When Au in dilute solid solution in orthorhombic Ag3Sn is calculated with DFT-r2SCAN, the enthalpy of solution of Au substituting for Ag is -0.16 eV, the E_sol(Au_Ag) at the solubility limit is 0.13 eV, the misfit volume of substitutional gold on the silver sublattice is 0.2 Å^3 and the Au–vacancy binding energy for Au on the Ag site is 0.06 eV.